A vacancy–Sb defect pair (Vac_O–Sb_Sn) in cassiterite (SnO2) (in its lowest form at each charge) was studied in HSE06 (remark: the pair may not be bound; its two charges lie on unlike sites or axes; not checked against measurements), where its (3+/1+) CTL above the VBM equals 1.63 eV, its shift per unit pressure of the (+3/+1) defect level measured from the valence band edge, ET − EV equals 1 meV/GPa and its d[EC − ε(+3/+1)]/dP equals 54 meV/GPa. Within HSE06, N on O's site next to Zr on Al's site in alpha-Al2O3 (R-3c) (in its lowest form at each charge) (remark: its two charges lie on unlike sites or axes; not checked against measurements) is found to have a (1+/0) CTL above the VBM of 2.13 eV, a shift per unit pressure of the (+1/0) defect level measured from the valence band edge, ET − EV of -2 meV/GPa and a d[EC − ε(+1/0)]/dP of 53 meV/GPa. Within HSE06 + a hydrogenic model with r²SCAN's band mass, Te on As's site in Al4Sb3As (P-43m) (an ordered alloy) (remark: spin-orbit coupling matters here, and is left out; this method missed its lab check) is found to have a (1+/0) CTL above the VBM of 1.40 eV and a (1+/0) CTL below the CBM of 0.02 eV. H-adatom-decorated Y_Mo in isolated 1L 2H-MoS2 was studied in r²SCAN+rVV10 (remark: the same atoms are lower as another defect; such values missed their lab check), where its (1+/0) CTL above the VBM equals -0.10 eV, its (1+/0) CTL below the CBM equals 1.86 eV, its CTL (+1/0) w.r.t. vacuum equals -6.26 eV, its (0/1-) CTL above the VBM equals 0.85 eV, its (0/1-) CTL below the CBM equals 0.92 eV and its CTL (0/-1) w.r.t. vacuum equals -5.31 eV. An Ag interstitial defect in orthorhombic GeSe was studied in DD-RSH-CAM (remark: a lower state may be missing; less sure for a partly filled d or f shell; this method missed its lab check), where its (1+/1-) CTL above the VBM equals 1.02 eV and its (1+/1-) CTL below the CBM equals 0.29 eV. A Se-on-As substitution in cubic ordered AlSb0.125As0.875 (F-43m, no. 216) (an ordered alloy, on the 24g site with 4 Al neighbours at a mean 2.47 Å) was studied in r²SCAN with HSE06 band edges + a hydrogenic model with r²SCAN's band mass (remark: this method missed its lab check), where its (1+/0) CTL above the VBM equals 1.62 eV and its (1+/0) CTL below the CBM equals 0.03 eV. Within dielectric-dependent range-separated hybrid r²SCAN, an adatom of H on free-standing monolayer WSe2 (2H) under 2% biaxial compression (remark: the same atoms are lower as another defect; such values missed their lab check) is found to have a (1+/0) CTL above the VBM of 1.07 eV, a (1+/0) CTL below the CBM of 1.59 eV, a CTL (+1/0) w.r.t. vacuum of -4.63 eV, a (0/1-) CTL above the VBM of 1.94 eV, a (0/1-) CTL below the CBM of 0.73 eV and a CTL (0/-1) w.r.t. vacuum of -3.76 eV. A Re-on-Al substitution in YAG (Y3Al5O12) (Ia-3d, no. 230) (on the 16a site with 6 O neighbours at a mean 1.92 Å) was studied in r²SCAN with HSE06 band edges (remark: spin-orbit coupling matters here, and is left out; less sure for a partly filled d or f shell; an unsure finite-size correction; the carriers may be the host's own; a charge may not be stable; the host's gap may be too narrow), where its (4+/3+) CTL above the VBM equals 0.65 eV and its (4+/3+) CTL below the CBM equals 5.60 eV. Within HSE06 on r²SCAN geometries, manganese interstitial in amorphous HfSiO4 (mean over cells' lowest sites) (remark: not checked against measurements; a learned potential made the glass) is found to have a (3+/2+) CTL above the VBM of 1.06 eV and a (2+/0) CTL above the VBM of 4.20 eV. freestanding 1T-PtS2 monolayer with one Pt adatom was studied in r²SCAN+rVV10 (remark: at one charge the adatom has sunk in, nearly as a split interstitial; such values missed their lab check), where its (1-/2-) CTL above the VBM equals 2.64 eV, its (1-/2-) CTL below the CBM equals -0.57 eV and its CTL (-1/-2) w.r.t. vacuum equals -4.04 eV. A Cu–Lu defect pair (Cu_i–Lu_Hf) in monoclinic HfO2 (in its lowest form at each charge) was studied in DD-r²SCAN (remark: not checked against measurements), where its (2+/1+) CTL above the VBM equals 1.17 eV, its shift per unit pressure of the (+2/+1) defect level measured from the valence band edge, ET − EV equals 0 meV/GPa and its d[EC − ε(+2/+1)]/dP equals 8 meV/GPa. Within HSE06, a vacancy–Cl defect pair (Vac_Si–Cl_C) in 4H-SiC (on the hexagonal site of Si and the quasi-cubic site of C, net spin 1 μB at charge +2 and 2 μB at charge +1) (remark: the spin is unsure; may be a broken-symmetry spin state) is found to have a (2+/1+) CTL above the VBM of 0.84 eV and a (2+/1+) CTL below the CBM of 2.30 eV.